Computed values

crystal	space group	case	method	remark	result
RbNi4As3	P4/mmm	-	r²SCAN+rVV10	-	incompressibility 66 GPa
CrO2 (chromium dioxide)	No. 62	temperature: 300	Boltzmann equation in the hybrid HSE06	without scattering by spins	average lattice thermal conductivity at 300 K from the Boltzmann transport equation (HSE06) 24.47 W/m·K; phonon thermal conductivity κph in the direction where it is lowest, from the Boltzmann equation with HSE06 at 300 K 15.04 W/m·K; ratio of maximum to minimum directional lattice thermal conductivity at 300 K from the Boltzmann transport equation with HSE06 2.69
V3Mo	No. 225	-	r2SCAN meta-GGA	-	calculated energy gap 0.00 eV
Zr2ZnIn3	No. 65	-	isotropic Eliashberg theory in PBEsol	-	Tc (isotropic Migdal–Eliashberg) 0.0 K